{"compound": "LiMnAlF6", "space_group": "P-31c", "method": "r²SCAN+U", "effective mass of conduction electrons within the a–b plane [m_0]": 0.60, "electron effective mass along c [m_0]": 0.65}
{"compound": "cubic triuranium silicide", "method": "r2SCAN meta-GGA", "average partial charge on uranium by Bader partitioning [e]": 0.35, "average partial charge on silicon by Bader partitioning [e]": -1.05}
{"compound": "Y2ScCu3Ga4", "space_group": "P-4m2", "method": "r2SCAN meta-GGA", "ΔHf [eV atom⁻¹]": -0.5}
{"compound": "Y3In2Al", "space_group": "Cmmm", "method": "r2SCAN meta-GGA", "nearest-neighbour bond length d(Y–Al) [Å]": 3.14, "nearest-neighbour bond length d(Y–In) [Å]": 3.22}
{"compound": "HgNiCoF6", "space_group": "P-31c", "method": "r²SCAN+U", "number of electrons in occupied 2p states per F atom": 5.7, "normalized first moment of the occupied F 2p projected density of states about the VBM [eV]": -3.95}
{"compound": "BaSrLaBiO6", "space_group": "P-1", "method": "r2SCAN meta-GGA", "average partial charge on barium by Bader partitioning [e]": 1.58, "average partial charge on strontium by Bader partitioning [e]": 1.63, "average partial charge on lanthanum by Bader partitioning [e]": 2.11, "average partial charge on bismuth by Bader partitioning [e]": 2.57, "average partial charge on oxygen by Bader partitioning [e]": -1.31}
{"compound": "TaMnB4", "space_group": "P6/mmm", "method": "r2SCAN meta-GGA", "magnetization [T]": 0.66, "P(EF) [%]": 4}
{"compound": "BaLa3Au4", "space_group": "Pm", "method": "r2SCAN meta-GGA", "main component Vzz of the EFG tensor at Ba [×10²¹ V/m²]": 8.46, "Ba quadrupolar asymmetry parameter ηQ": 0.57, "magnitude of the Ba quadrupole coupling constant [MHz]": 48.3, "highest ν_NQR(Ba) [MHz]": 25.4}
{"compound": "CaIr4In2Ge4", "space_group": "I-42m", "method": "HSE06 hybrid DFT", "calculated smallest direct band-gap energy Eg,dir [eV]": 0.90, "calculated Eg^SOC [eV]": 0.20, "calculated spin-orbit-corrected direct band-gap energy [eV]": 0.72}
{"compound": "La6ON5", "space_group": "C2/m", "method": "r2SCAN meta-GGA", "V/N [Å³ per atom]": 18}
{"compound": "Cu3Au-type TaIr3", "method": "r2SCAN meta-GGA", "bulk elastic modulus [GPa]": 351}
{"compound": "Ba3BiAs", "space_group": "Cmmm", "method": "r²SCAN+rVV10", "main component Vzz of the EFG tensor at As [×10²¹ V/m²]": -3.75, "As quadrupolar asymmetry parameter ηQ": 0.23, "magnitude of the As quadrupole coupling constant [MHz]": 28.2, "highest ν_NQR(As) [MHz]": 14.2}
{"compound": "LiO2 (lithium superoxide)", "space_group": "P21/c", "method": "r2SCAN meta-GGA", "bulk elastic modulus [GPa]": 36}
{"compound": "SrZrP2", "space_group": "R-3m", "method": "r2SCAN meta-GGA", "ε2^inter(0.5 eV)": 0.60, "ε2^inter(0.75 eV)": 1.2, "ε2^inter(1 eV)": 10, "ε2^inter(1.25 eV)": 20, "ε2^inter(1.5 eV)": 19, "ε2^inter(2 eV)": 13}
{"compound": "TlMnSn2Cl8", "space_group": "P-1", "method": "HSE06 hybrid DFT", "calculated smallest direct band-gap energy Eg,dir [eV]": 1.53, "calculated Eg^SOC [eV]": 1.40}
{"compound": "Ba2Mg6Ag3", "space_group": "P-62m", "method": "r2SCAN meta-GGA", "remark": "metallic, and in good metals electrons carry most of the heat", "K/G": 2.64, "speed of longitudinal sound waves [km s⁻¹]": 3.42, "vt [km s⁻¹]": 1.72, "mean sound velocity vm [km s⁻¹]": 1.92, "Debye temp. [K]": 189, "minimum lattice thermal conductivity κ_min [W m⁻¹ K⁻¹]": 0.41}